First-principles data

rev-vdW-DF2 gives the band of the bend of OH bonded to Si (mixed with the Si-O stretch of OH bonded to Si; motion of the slab's own bonds; 4 modes per cell) at the reacting site after the step O-H* + SiMe3Cl → O-SiMe2Cl* + CH4 on Q³ α-cristobalite SiO$_2$(101) surface (4.9 SiOH nm⁻²) (simulation cell of 1.6 nm²) (remark: such values missed their lab check in r2SCAN+rVV10; the product may have lower forms) an intensity-weighted band centre (harmonic) of 869 cm-1.